DFT results

With r2SCAN, we obtain for Sr2CaSbBr2Cl [P4/mmm] (remark: doubtful: the cell and its end members may not have kept one structure) a mixing energy relative to Sr$_{2}$CaSbBr$_{3}$ and Sr$_{2}$CaSbCl$_{3}$ in the P4/mmm structure of 1.646 meV atom⁻¹.